Calculated properties

According to PET-OMat-S (machine-learned potential), hexagonal PbLiMg₁₀ (space group P6̄2m) has a formation energy from the elements of 0.0 eV atom⁻¹.